Computed values

TaPtAl [I4mm]
functional: SOGGA
density of states within about 0.2 eV of the Fermi level: 0.310 states/eV per atom
mean Fermi velocity: 4.222 10⁵ m/s
Drude plasma energy (mean over directions): 3.546 eV
Drude plasma energy (in the basal plane): 3.572 eV
Drude plasma energy (along c): 3.492 eV
resistivity times mean free path, ρλ (mean over directions): 20.67 10⁻¹⁶ Ω m²

Cs$_3$PS$_3$ [R3m]
functional: DFT (r2SCAN)
static permittivity: 8.8

Nb$_2$VW [Fm$\bar{3}$m]
functional: DFT-PBEsol
density of states within about 0.2 eV of the Fermi level: 1.232 states/eV per atom
mean Fermi velocity: 5.137 10⁵ m/s

Ga3AlPAs3 [R3m], +2.4% biaxial strain in the (11-20) plane, other dimensions held
functional: DFT (r2SCAN)
lowest optical phonon at the zone centre (negative if imaginary): 54.47 cm⁻¹

calcite-type magnesium carbonate, at 10 GPa
functional: PET-OMAD-S (machine-learned potential)
elastic constant C44: 73.53 GPa
Poisson's ratio (Hill average): 0.272
longitudinal speed of sound in a polycrystal: 9.142 km/s
transverse speed of sound in a polycrystal: 5.120 km/s
elastic Debye temperature: 827.8 K
lab value: MgCO3 (R-3c) at ambient pressure: Poisson's ratio 0.25, Debye temperature 746.8 K (single crystal, 298 K, from elastic constants, Hill average from single-crystal elastic constants, ultrasonic pulse); MgCO3 (calcite type, R-3c) at ambient pressure: longitudinal speed of sound 8.241 km/s (298 K, Hill average from measured single-crystal stiffnesses, ultrasonic pulse), transverse speed of sound 4.751 km/s (298 K, Hill average of single-crystal stiffnesses, ultrasonic pulse); MgCO3 (magnesite, R-3c) at ambient pressure: C44 54.8 GPa (298 K)

sudovikovite (platinum(IV) selenide), +1% uniaxial strain along [11-20]
functional: DFT (LDA)
remark: doubtful: it relaxed to a cell whose proportions differ from the given one's by over 8%; without LO-TO splitting
top optical phonon: 220 cm-1

wurtzite cadmium(II) sulfide [P6$_3$mc], -1% uniaxial strain along [0001]
functional: AM05
energy relative to the unstrained cell: 0.615 meV/atom
uniaxial stress, positive in tension: -0.654 GPa

Cs$_2$Ag$_2$HfSe$_2$S$_2$ [C2]
functional: rSCAN
remark: doubtful: it includes the strain energy of another functional's geometry
energy of formation: -1.19 eV/atom

TiSi (titanium monosilicide) [P6$_3$/mmc]
functional: PET-OMAD-S (machine-learned potential)
lowest optical phonon at the zone centre (negative if imaginary): 170.1 cm⁻¹

K$_2$CaCdSb$_2$ [P$\bar{4}$m2]
functional: DFT-PBEsol
shear modulus (Hill average): 13.16 GPa
Young's modulus (Hill average): 33.14 GPa
elastic constant C11: 48.30 GPa
elastic constant C12: 10.02 GPa
elastic constant C13: 13.64 GPa

Ba$_2$Sb [I4/mmm]
functional: hybrid DFT (HSE06)
density of states within about 0.2 eV of the Fermi level: 0.372 states/eV per atom

Hf$_2$Nb$_2$Cu [I4/mmm]
functional: DFT (LDA)
density of states within about 0.2 eV of the Fermi level: 1.004 states/eV per atom